First-principles data

r²SCAN+U predicts that Co3Li4O16Sb2Sn3 [#8] has a volume of 11.2 Å³ per atom.
r2SCAN predicts that O6PuTh2 [#164] has a volume of 14.2 Å³ per atom.
r²SCAN+rVV10 gives C28H28CuN2O8 [P-1] a volume of 9.2 Å³ per atom.
r2SCAN predicts that AlF5Na [#15] has a volume of 13.1 Å³ per atom.